First-principles data

Q: What does DFT (r2SCAN) give for Sc2Mn3Si (No. 194)?
A: The interband ε2 at 3 eV is 12 and the interband ε2 at 5 eV is 8.0.

Q: What does DFT (r2SCAN) give for Sc2Pt9Sb (No. 123)?
A: The interband ε2 at 3 eV is 22 and the interband ε2 at 5 eV is 8.8.